First-principles data

Compound; Space group; Functional; Remark; Result
Li2BiSbO6; P4/m; PBEsol; -; formation energy per atom -1.36 eV/atom
orthorhombic CaCl2; Pnnm; PBEsol; doubtful: the cell is unstable against strain in DFT; "GH 12.36 GPa; VRH Young's modulus 31.15 GPa; νH 0.260; polycrystalline longitudinal elastic wave velocity vl 4.118 km/s; vt (polycrystal) 2.345 km/s; elastic-constant Debye temperature TD 257.6 K"